First-principles data

Calculations on the gas-phase dissociative electron attachment e⁻ + InCl3(PH3) → InCl3⁻ + PH3 with ωB97M-V//ωB97X-D3(BJ) (remark: not checked against measurements) yield a thermochemical threshold at 0 K of -1.75 eV.
With CCSD(T)//ωB97X-D3(BJ), we obtain for the ZnF⁻ + OH channel of dissociative attachment to ZnF(OH) in the gas phase (remark: not checked against measurements) a thermochemical threshold at 0 K of 2.32 eV.
With PBE0-D3(BJ)//ωB97X-D3(BJ), we obtain for the gas-phase ion-pair process e⁻ + SiCl(OH)2 → SiCl(OH)⁺ + OH⁻ + e⁻ (remark: not checked against measurements) a thermochemical threshold at 0 K of 11.16 eV.
With ωB97M-V//ωB97X-D3(BJ), we obtain for Br atom elimination from SbHBr2 upon gas-phase electron capture to leave the SbHBr⁻ anion (remark: not checked against measurements) a thermochemical threshold at 0 K of 0.92 eV.
With B2GP-PLYP-D3(BJ)//ωB97X-D3(BJ), we obtain for electron-impact ion-pair formation from gas-phase MoHF2 giving MoF2⁺ and H⁻ (remark: not checked against measurements) a thermochemical threshold at 0 K of 10.86 eV.
Calculations on the reaction TiH2F2(g) + e⁻ → TiHF2(g) + H⁻(g) with ωB97M-V//ωB97X-D3(BJ) (remark: not checked against measurements) yield a thermochemical threshold at 0 K of 1.57 eV.
With r2SCAN-D4//ωB97X-D3(BJ), we obtain for the gas-phase ion-pair formation e⁻ + SiF(NMe2) → SiF⁺ + NMe2⁻ + e⁻ (remark: not checked against measurements) a thermochemical threshold at 0 K of 11.13 eV.
Calculations on the gas-phase dissociative electron attachment e⁻ + BH(NMe2) → B(NMe2) + H⁻ with ωB97M-V//ωB97X-D3(BJ) (remark: not checked against measurements) yield a thermochemical threshold at 0 K of 2.10 eV.
Calculations on the gas-phase dissociative ionization e⁻ + SiF(OEt) → Si(OEt) + F⁺ + 2 e⁻ with CCSD(T)//ωB97X-D3(BJ) (remark: not checked against measurements) yield a thermochemical threshold at 0 K of 23.84 eV.
With r2SCAN-D4//ωB97X-D3(BJ), we obtain for the gas-phase DI process e⁻ + Pt(O2CH)2 → 2e⁻ + Pt(O2CH)⁺ + O2CH (remark: not checked against measurements) a thermochemical threshold at 0 K of 13.17 eV.
Calculations on the gas-phase ion-pair formation e⁻ + SiF2(NEtMe) → SiF2⁻ + NEtMe⁺ (rearranged) + e⁻ with PBE0-D3(BJ)//ωB97X-D3(BJ) (remark: not checked against measurements) yield a thermochemical threshold at 0 K of 6.91 eV.
Calculations on Br atom elimination from WCl2Br upon gas-phase electron capture to leave the WCl2⁻ anion with B2GP-PLYP-D3(BJ)//ωB97X-D3(BJ) (remark: not checked against measurements; includes a large, rough spin-orbit shift; a ground state's spin is unsure) yield a thermochemical threshold at 0 K of 1.89 eV.
With B2GP-PLYP-D3(BJ)//ωB97X-D3(BJ), we obtain for the reaction RhO(OH)(g) + e⁻ → Rh(OH)(g) + O⁻(g) (remark: not checked against measurements) a thermochemical threshold at 0 K of 2.99 eV.
With B2GP-PLYP-D3(BJ)//ωB97X-D3(BJ), we obtain for the gas-phase dissociative ionization e⁻ + TaH → Ta⁺ + H + 2 e⁻ (remark: not checked against measurements; includes a large, rough spin-orbit shift; a ground state's spin is unsure; an atom's spin-orbit lowering may be too small) a thermochemical threshold at 0 K of 9.89 eV.
Calculations on the gas-phase dissociative ionization e⁻ + Zn(CH2Ph)Cl → ZnCl + CH2Ph⁺ + 2 e⁻ with ωB97M-V//ωB97X-D3(BJ) (remark: not checked against measurements) yield a thermochemical threshold at 0 K of 9.81 eV.
Calculations on the gas-phase dissociative ionization e⁻ + MoO(OMe)2 → MoO(OMe)⁺ + OCH3 + 2 e⁻ with PBE0-D3(BJ)//ωB97X-D3(BJ) (remark: not checked against measurements; a ground state's spin is unsure) yield a thermochemical threshold at 0 K of 11.28 eV.